* Sn₃PbS₃Se in Pmmm: r2SCAN (remark: doubtful: the cell and its end members may not have kept one structure) energy of mixing from Pb4S3Se and Sn4S3Se in the Pmmm structure 1.213 meV/atom